First-principles data

DFT (r2SCAN) gives B3 Cd5 Cl1 O9 (Cm, #8) a density ρ of 5.66 g cm⁻³, a formation energy ΔE_cp relative to the most competing phases of 4 meV per atom and an energy of cohesion of 4.69 eV atom⁻¹.

DFT (r2SCAN) predicts that Bi3 P1 Zr5 (P63/mcm, #193) has a density ρ of 9.24 g cm⁻³, a formation energy ΔE_cp relative to the most competing phases of 27 meV per atom, an energy of cohesion of 5.02 eV atom⁻¹ and a density of states at the Fermi level of 0.75 per eV per atom.